{"compound": "(10-11)-oriented quartz-type germanium dioxide surface", "system": "10.3 Å thick", "method": "EV93", "ionization energy [eV]": 6.99}
{"compound": "Mn2FeCoAl2", "space_group": "P4mm", "method": "RPA@PBEsol", "remark": "doubtful: it includes the strain energy of another functional's geometry", "energy of mixing from MnFeAl and MnCoAl in the P4/nmm structure [meV/atom]": -24.13}
{"compound": "RuCoSi2", "space_group": "P21", "method": "DFT-LDA", "net magnetic moment [μB/atom]": 0.00}
{"compound": "PtNi4Pd4", "space_group": "I4/mmm", "method": "PET-OMat-S (machine-learned potential)", "volume [Å³/atom]": 13.5}
{"compound": "CdZn2STe2", "space_group": "Imm2", "method": "HISS+SOC", "calculated smallest direct gap [eV]": 1.735, "hole mass (harmonic mean over directions) [m_e]": 0.263}
{"compound": "Sr2MgRhO6", "space_group": "I4/m", "method": "MACE-MPA-0 (machine-learned potential)", "remark": "not the ground state", "volume [Å³/atom]": 12.7}
{"compound": "AlAuS2", "space_group": "P42/m", "system": "neutral vacant S site, supercell size: 32 atoms", "method": "mTASK", "calculated widest gap near the Fermi level [eV]": 4.252, "calculated gap between filled and empty levels [eV]": 4.252}
{"compound": "Al2Ta4ZrHfC8", "space_group": "P1", "method": "MACE-MPA-0 (machine-learned potential)", "formation energy [eV/atom]": -0.45}
{"compound": "(101)-oriented Ga4V2Er surface", "space_group": "I4/mmm", "system": "4.0 Å thick", "method": "r2SCAN meta-GGA", "work function [eV]": 4.74}
{"compound": "MnCu2AgSe4", "space_group": "I-42m", "system": "S at the Se position, x_S = 25%", "method": "DFT-LDA", "density of states within about 0.4 eV of the Fermi level [states/eV per atom]": 0.496, "spin polarisation near the Fermi level [%]": 51.77, "net spin moment of the cell [μB]": 2.033, "largest spin moment on one atom [μB]": 2.898}
{"compound": "Ni3RuY4", "space_group": "P4/mmm", "system": "neutral vacant Ni site (site 1 of 2), supercell size: 32 atoms", "method": "r2SCAN meta-GGA", "density of states within about 0.4 eV of the Fermi level [states/eV per atom]": 0.566}
{"compound": "cesium tribromide (CsBr3)", "space_group": "R-3m", "system": "S at the Br position (2-fold site), 1 out of 24", "method": "GGA-PBEsol", "net spin moment of the cell [μB]": 1, "largest spin moment on one atom [μB]": 0.497}
{"compound": "dichromium boride (Cr2B)", "space_group": "I4/mcm", "system": "Cl at the B position, 1 out of 8", "method": "GGA-PBEsol", "density of states within about 0.4 eV of the Fermi level [states/eV per atom]": 0.854}
{"compound": "Cu2LaSrSb2", "space_group": "P-3m1", "system": "Ca at the La position, 1 out of 4", "method": "BLYP", "density of states within about 0.4 eV of the Fermi level [states/eV per atom]": 0.371}
{"compound": "Ca2Pd4SnGe3", "space_group": "P-4m2", "method": "optB88-vdW", "density of states within about 0.4 eV of the Fermi level [states/eV per atom]": 0.497}
{"compound": "(010)-oriented SnPb2MgSe4 surface", "space_group": "C2/m", "system": "10.4 Å thick", "method": "HSE06 hybrid DFT", "calculated smallest direct gap [eV]": 0.876}
{"compound": "Cu4AuY5", "space_group": "P4/mmm", "method": "N12", "density of states within about 0.2 eV of the Fermi level [states/eV per atom]": 0.615}
{"compound": "Pb2SnSTe2", "space_group": "P-3m1", "system": "(11-20) surface, 8.8 Å film", "method": "vdW-DF2", "remark": "doubtful: it includes the strain energy of another functional's geometry", "surface energy [J/m2]": 0.28}
{"compound": "Ta3Ru4Al", "space_group": "P4/mmm", "system": "(110) surface, 10.8 Å film", "method": "r2SCAN meta-GGA", "density of states within about 0.2 eV of the Fermi level [states/eV per atom]": 0.595}
{"compound": "LaH2I", "space_group": "P-3m1", "system": "ultrathin sheet, 2-layer", "method": "LDA (VWN)", "hole mass (harmonic mean over directions) [m_e]": 1.132}
{"compound": "copper(I) hexafluoroantimonate (CuSbF6)", "space_group": "Fm-3m", "system": "P at the Sb position, 1 out of 4", "method": "GGA-PBEsol", "substitution energy [eV]": -1.83}
{"compound": "Fe2BaF8", "space_group": "C2", "system": "Cl at the F position (site 2 of 4), 1 out of 24", "method": "r2SCAN+rVV10", "net spin moment of the cell [μB]": 0.000, "largest spin moment on one atom [μB]": 4.123}
{"compound": "Co7Rh3", "space_group": "P-6m2", "system": "Ru at the Co position (site 2 of 4), x_Ru = 4.76%", "method": "GGA-PBEsol", "density of states within about 0.4 eV of the Fermi level [states/eV per atom]": 1.251, "spin polarisation near the Fermi level [%]": -5.23, "net spin moment of the cell [μB]": 36.96, "largest spin moment on one atom [μB]": 1.802}
{"compound": "niobium monosulfide (NbS)", "space_group": "P3m1", "system": "Si at the Nb position, 1 out of 18", "method": "TASK", "density of states within about 0.4 eV of the Fermi level [states/eV per atom]": 0.547}
{"compound": "(010)-oriented GaInTe3 surface", "space_group": "Cc", "system": "12.8 Å thick", "method": "HSE12s", "ionization energy [eV]": 5.78}
{"compound": "(100)-oriented AlGa4PSb4 surface", "space_group": "Imm2", "system": "4.2 Å thick", "method": "GGA-PBEsol", "ionization energy [eV]": 4.77}
{"compound": "SnTi3C", "space_group": "Cmcm", "system": "neutral vacant Sn site, supercell size: 30 atoms", "method": "HISS", "density of states within about 0.4 eV of the Fermi level [states/eV per atom]": 0.500}
{"compound": "Zr7HfN8O4", "space_group": "Imm2", "method": "MACE-MPA-0+D3(BJ) (machine-learned potential)", "formation energy [eV/atom]": -2.10}
{"compound": "MoWS3Se", "space_group": "P-3m1", "system": "P at the S position (site 2 of 3), 1 out of 18", "method": "TASK", "calculated gap between filled and empty levels [eV]": 0.000}
{"compound": "Cd4OS3", "space_group": "Pmn21", "method": "BEEF-vdW", "formation energy [eV/atom]": -0.77}
{"compound": "Li2MgCl4", "space_group": "Cmmm", "system": "Sb substituting for Mg, 1 in 4", "method": "BEEF-vdW", "calculated widest gap near the Fermi level [eV]": 2.295, "calculated gap between filled and empty levels [eV]": 0.781}
{"compound": "BaPdSiGe2", "space_group": "I4mm", "method": "HSE06 hybrid DFT", "density of states within about 0.2 eV of the Fermi level [states/eV per atom]": 0.344}